DFT results

r2SCAN+rVV10 gives a substitutional Al impurity at the Mo site (AlMo) in 3R-molybdenum disulfide a shortest Al–S separation, defect charge -3 of 2.38 Å and an off-centre displacement of the Al atom at charge -3 of 0.01 Å.